DFT results

Crystal & Space group & System & Theory & Remark & Result \\
\hline
Zr2In & C2/m & (001) surface, 13.8 Å film & HSE03 & - & work function Φ 3.58 eV \\
monoclinic tin silicide SnSi$_{6}$ & C2/m, No. 12 & neutral native silicon interstitial (Si$_\text{i}$), 42-atom host supercell & GFN1-xTB (tight binding) & - & theoretical E$_{LUMO}$ − E$_{HOMO}$ 0.065 eV \\
hexagonal titanium indium tin carbide Ti$_{4}$InSnC$_{2}$ & P$\bar{6}$m2, No. 187 & - & HSE12s & - & density of states within about 0.2 eV of the Fermi energy 0.303 states/eV per atom \\
Cu2CdSiSSe3 & Cm & (010) surface, 11.9 Å film & DFT-r2SCAN & - & theoretical band gap E$_{g}$ 1.32 eV \\
monoclinic iridium nickel silicide Ir$_{3}$Ni$_{5}$Si$_{8}$ & Cm, No. 8 & neutral vacancy on the nickel sublattice (VNi) (next to 2 Ir, 2 Ni and 6 Si), 32-atom host supercell & DFT (LDA) & - & density of states within about 0.4 eV of the Fermi energy 0.266 states/eV per atom \\
orthorhombic La-Fe-Ag compound La$_{5}$FeAg$_{2}$(1 0 0) slab & Pbam, No. 55 & 9.1 Å thick film & DFT-HSE06 & doubtful: it includes the strain energy of another functional's geometry & γ$_{surf}$ 0.59 J m-2 \\
hexagonal Zr-Ni-Sn compound ZrNi$_{2}$Sn(10$\bar{1}$0) slab & P6$_{3}$/mmc, No. 194 & 11.0 Å thick film & r²SCAN+rVV10 & - & work function Φ 3.76 eV \\
tetragonal hafnium gold sulfide Hf$_{4}$AuS$_{8}$ & I$\bar{4}$m2, No. 119 & neutral native gold interstitial (Au$_\text{i}$), pure-element reservoirs, 26-atom supercell & DFT-HSE06 & doubtful: it includes the strain energy of another functional's geometry & E$_{f}$ 1.38 eV \\